DFT results

Task: estimate the WC result for Hf4C3N (Pm-3m).
Answer: energy relative to the composition-weighted average of HfN and HfC in their Fm-3m forms -51.67 meV atom⁻¹

Task: estimate the DFT-PBE result for Hf4CN3 (Pm-3m) (remark: doubtful: it includes the strain energy of another functional's geometry).
Answer: energy relative to the composition-weighted average of HfN and HfC in their Fm-3m forms -41.58 meV atom⁻¹

Q: What does PET-OMAD-S (machine-learned potential) give for Hf2CN (P4/mmm)?
A: The energy relative to the composition-weighted average of HfN and HfC in their Fm-3m forms is -77.86 meV atom⁻¹.